{"formula": "OH-covered a-InGaZnO4 with 6.9 OH nm⁻²", "case": "reaction O-H* + WF6 → O-WF5* + HF (first ligand exchange), cell cross-section 1.16 nm² parallel to the surface", "xc": "r²SCAN+rVV10", "remark": "not checked against measurements; one patch of a glass that a learned potential made", "reaction energy (from the separated reactants to the separated products, at the best site found) [eV]": -1.19}
{"formula": "single Ta atom on freestanding pristine hexagonal bilayer SiO2", "xc": "rev-vdW-DF2 on r²SCAN+rVV10 geometries", "remark": "the same calculation in r2SCAN+rVV10 missed its lab check; a lower path may be missing", "energy relative to the free atom (at the transition state for passing through) [eV]": 0.72}
{"formula": "CH3(ads) → CH2(ads) + H(ads) on the Mo(111) surface", "xc": "r²SCAN+rVV10//rev-vdW-DF2", "remark": "the same calculation in rev-vdW-DF2 missed its lab check", "activation barrier from the adsorbed reactant [eV]": 0.77}
{"formula": "TiBr4 adsorbed on Al-terminated Al3Ti(110)", "xc": "RPBE//rev-vdW-DF2", "remark": "the same calculation in rev-vdW-DF2 missed its lab check; the program warned about an electronic state", "adsorption energy (negative if bound) [eV]": -1.00, "formation energy (against Ti(s), HBr(g) and H2(g)) [eV]": -5.76}
{"formula": "isolated neutral He–Ca diatomic system", "case": "unrestricted formalism, lowest electronic state obtained", "xc": "scalar-relativistic r²SCAN", "net number of unpaired spins (0.05 Å apart)": 4, "net number of unpaired spins (0.07 Å apart)": 4, "net number of unpaired spins (0.1 Å apart)": 4, "net number of unpaired spins (0.125 Å apart)": 4, "net number of unpaired spins (0.15 Å apart)": 2, "net number of unpaired spins (0.2 Å apart)": 2}
{"formula": "zinc-blende SiGe", "case": "Ge vacancy, ordered alloy, total magnetic moment 2 μB for q = -2 and 1 μB for q = -3", "xc": "HISS", "remark": "the same atoms are lower as another defect; the spin is unsure; it has rearranged away from the named sites; such values missed their lab check", "relaxation energy (charge -3, from the geometry of charge -2) [eV]": 0.98}
{"formula": "bromellite (BeO)", "case": "Be-site B, most favourable atomic arrangement for each defect charge", "xc": "DD-r²SCAN", "remark": "not checked against measurements", "lowest principal value of the elastic dipole (positive if it expands the crystal) (charge +1, Fermi level at the valence band top) [eV]": -5.6, "middle principal value of the elastic dipole (positive if it expands the crystal) (charge +1, Fermi level at the valence band top) [eV]": -5.6, "highest principal value of the elastic dipole (positive if it expands the crystal) (charge +1, Fermi level at the valence band top) [eV]": 0.7}
{"formula": "AlN(10-10), with one NH2 on each top Al and one H on each top N", "case": "band of the bend of NH bonded to three Al (2 modes per cell) at the reacting site after the step N-H* + Hf(NEtMe)4 → N-Hf(NEtMe)3* + HNEtMe, 0.9 nm² cell", "xc": "rev-vdW-DF2", "remark": "not checked against measurements; the product may have lower forms", "infrared intensity (per cell, field normal to the surface) [km/mol]": 0.7}
{"formula": "formation of SOBr⁺ by gas-phase elimination of atomic O from the rearranged molecular ion SO2Br⁺", "xc": "ωB97M-V//ωB97X-D3(BJ)", "remark": "not checked against measurements", "dissociation energy at 0 K [eV]": 3.45}
{"formula": "pristine copper (111) substrate", "case": "Cl atom (bonded to P; one of 3 alike) of intact adsorbed PCl3, surface coverage 1.14 nm⁻²", "xc": "r²SCAN ΔSCF on r²SCAN+rVV10 geometries", "remark": "its lab check passed, but had no case like this; at best metastable, as a reacted form is lower", "core-level Cl 2p3/2 binding energy (from the Fermi level, calibrated to one measured line) [eV]": 199.31}
{"formula": "SiBr3I adsorbate on Mo3Si(110), Si-terminated", "xc": "r²SCAN+rVV10//rev-vdW-DF2", "remark": "the same calculation in rev-vdW-DF2 missed its lab check on binding energies", "harmonic free energy of adsorption at 10 Pa (200 °C) [eV]": 0.45, "harmonic free energy of adsorption at 10 Pa (300 °C) [eV]": 0.71, "harmonic free energy of adsorption at 10 Pa (400 °C) [eV]": 0.97}
{"formula": "aqueous-phase scission of the silicon–germanium bond in SiH2(GeH3)-GeH3 (a molecular model for SiGe) by the HF2⁻ ion", "case": "1 M etchant, 3 more waters treated explicitly, associative channel, distinct from the lowest-lying path found", "xc": "ωB97M-V/SMD//B3LYP-D4", "remark": "this method missed its lab check; rough, as a constrained structure stands in for a saddle; ωB97M-V's barriers for Ge and SiGe are far above those from measured etch rates", "Gibbs energy barrier at 25 °C (largest rise from the reactants or any minimum reached first) [kJ/mol]": 84.5}
{"formula": "Ca-Si co-doped wurtzite GaN with 4.17% Ca and 4.17% Si on the cation sites", "case": "zero external stress, random alloy modelled by one Ga44Ca2Si2N48 SQS", "xc": "r²SCAN", "remark": "not checked against measurements", "longitudinal sound speed along c at open circuit [km/s]": 8.05}
{"formula": "TiN(111)/orthorhombic Hf0.5Zr0.5O2/TiN(111) stack with 5.6 additional O atoms per nm²", "case": "N atom (bonded to 5 Ti at 1.98 to 2.29 Å; 1.9 Å from the defect's centre; 0.7 Å into the electrode from the electrode's outer plane that the polarization points towards) at interstitial H (2.6 Å into the electrode from the electrode's outer plane that the polarization points towards) in a stack", "xc": "PBEsol ΔSCF on r²SCAN geometries", "remark": "atoms' shifts narrowly missed their lab check; one small model of the interface; the oxide has a head-to-head domain wall", "core-level N 1s binding-energy shift (relative to the same atom without the defect) [eV]": -0.42, "initial-state part of the N 1s shift (relative to the same atom without the defect) [eV]": -0.22, "final-state (screening) part of the N 1s shift (relative to the same atom without the defect) [eV]": -0.20}
{"formula": "As(OH)⁻ + OH channel of dissociative attachment to As(OH)2 in the gas phase", "xc": "PBE0-D3(BJ)//ωB97X-D3(BJ)", "remark": "not checked against measurements", "thermochemical threshold energy at 0 K [eV]": 2.71}
{"formula": "nitrided SiO2 film on the polar 4H-SiC surfaces", "case": "C atom (bonded to 1 H at 1.09 Å and 3 Si at 2.00 to 2.02 Å; 3.0 Å from the defect's centre; 0.5 Å into the amorphous SiO2 from the interface at the Si face (0001) of 4H-SiC) at an O vacancy (charge 0; 2.0 Å into the amorphous SiO2 from the interface at the Si face (0001) of 4H-SiC) in a stack", "xc": "r²SCAN ΔSCF on HSE06 geometries", "remark": "atoms' shifts narrowly missed their lab check; one small model of the interface", "core-level C 1s binding-energy shift (relative to the same atom without the defect) [eV]": 0.13}
{"formula": "phosphorus substituted for silicon at the coherent interface between C54-phase TiSi2(001) and oxygen-terminated alpha-quartz SiO2(0001)", "case": "substituting on the most open Si site, one solute atom per 0.59 nm², matched at 1:1 surface cells, rotated by 0.1°, SiO2 strained by -2.9% and -3.4%, with a the shortest axis and c the longest", "xc": "r²SCAN", "remark": "not checked against measurements; an idealized interface, with no sites tried inside the SiO2", "segregation energy from a substitutional site in bulk TiSi2 (negative if bound) [eV]": -0.21}
{"formula": "indium zinc oxide (amorphous, 1 In per 1 Zn)", "case": "O atom (bonded to 3 In; to 4 In without the defect; 2.15 Å from the defect) at an O vacancy (charge +2; the missing O was bonded to 4 In; nearest metals In at 2.1 Å, In at 2.3 Å, In at 2.3 Å, In at 2.6 Å and Zn at 3.0 Å)", "xc": "r²SCAN", "remark": "not checked against measurements; a learned potential made the glass; without the cell's charged background, about 0.2 eV higher per unit of positive charge; with the core hole its sign may differ", "initial-state O 1s binding-energy shift (relative to its element's mean in the defect-free film) [eV]": 0.46, "initial-state O 1s binding-energy shift (relative to the same atom without the defect) [eV]": 0.20}
{"formula": "the reaction Ta(CH3)2* → Ta(CH3)* + CH3* on Al-terminated Al3Ta(110)", "xc": "harmonic transition-state theory on optB88-vdW//rev-vdW-DF2", "remark": "the same calculation in rev-vdW-DF2 missed its lab check on barriers; the saddle has no imaginary mode on a rigid slab", "log10 of the forward rate constant in s⁻¹ (200 °C)": 4.0, "log10 of the forward rate constant in s⁻¹ (300 °C)": 5.5, "log10 of the forward rate constant in s⁻¹ (400 °C)": 6.6, "log10 of the backward rate constant in s⁻¹ (300 °C, per site at unit coverages)": 9.3}
{"formula": "Al3V", "sg": "I4/mmm", "case": "jump of one host Al atom into a neighboring Al vacancy, 2.78 Å jump with fractional vector -0.5, 0, -0.25, from the 2b Al site to the 4d Al site, D022 structure", "xc": "PBEsol", "remark": "not checked against measurements", "energy barrier [eV]": 0.91, "energy barrier of the reverse jump [eV]": 1.11}
{"formula": "gas-phase reaction MoOCl4 + cyclo[OSiH2OSiH2OSiH2] → MoO(OSiH2OSiH2OSiH2Cl)Cl3", "case": "second reactant: a molecular model of a siloxane ring of three Si; surface modeled: silica", "xc": "r²SCAN-D4//ωB97X-D3(BJ)", "remark": "not checked against measurements; the new group bends back onto the metal, which a surface may not allow", "reaction enthalpy at 298 K [kJ/mol]": -37.5}
{"formula": "polar orthorhombic (Pca21) ZrO2 with Gd on 6.25% of the cation sites and compensating vacancies on 1.56% of the O sites", "case": "(001) film at -2% biaxial strain, one quasi-random Zr30Gd2O63 cell, uniform polarization reversal through the tetragonal structure", "xc": "HSE06 on r²SCAN+rVV10 geometries", "remark": "not checked against measurements", "switching barrier [meV per formula unit]": 29.1}
{"formula": "the gas-phase dissociative ionization e⁻ + SiH2(OSiH3) → SiH(OSiH3)⁺ + H + 2 e⁻", "xc": "CCSD(T)//ωB97X-D3(BJ)", "remark": "not checked against measurements", "thermochemical threshold energy at 0 K [eV]": 10.83}
{"formula": "ScF3(100) at its fivefold site", "case": "reaction Sc(PMe3)* + 3 F* → Sc vacancy + ScF3(PMe3)(g) at a top Sc atom (originally bonded to 5 F), simulation cell with a 1.62 nm² cross-section parallel to the surface", "xc": "RPBE//r²SCAN+rVV10", "remark": "not checked against measurements; the vacancy's form may be peculiar to r2SCAN+rVV10", "desorption energy of the etch product [eV]": 4.31}